Calculated properties

We ran DFT-HSE06 on InAl3PSb3 (R3m) and found that its theoretical minimum direct band gap is 1.002 eV.

We ran DFT (LDA) on scheelite GeO4Zr (under an applied pressure of 15 GPa) and found that its theoretical minimum direct band gap is 4.305 eV.

We ran DFT-r2SCAN on trigonal Al3AsP2 (P3m1) and found that its theoretical minimum direct band gap is 2.890 eV.

When orthorhombic AgCl4H2Rb (I222) (in the unit cell of RbAgH2Br4) is calculated with MN12-SX, the theoretical minimum direct band gap is 4.235 eV.